Calculated properties

We ran r²SCAN on NaGaO2 [R-3m] (remark: doubtful) and found that its hole mass (harmonic mean over directions) is 1.289 m_e.

When Sc4In3N7 [I4/mmm] (at 6 GPa) is calculated with PBEsol, the hole mass (harmonic mean over directions) is 0.478 m_e and the median energy of the optical transitions is 4.945 eV.

We ran rev-vdW-DF2 on NaBa2Sr2B3N6 [Fmmm] (on the lattice of NaSr2Pb2B3N6) and found that its hole mass (harmonic mean over directions) is 0.666 m_e.

We ran PBEsol on tetragonal Pb5S2SeTe2 [I4mm] and found that its hole mass (harmonic mean over directions) is 0.229 m_e and its median energy of the optical transitions is 2.197 eV.